We ran RPBE//rev-vdW-DF2 on the step in which adsorbed CH3NCH2 and adsorbed O react to give adsorbed CH3NCH and adsorbed OH on Mo(321) and found that its E_act vs. separately adsorbed reactants is 1.62 eV.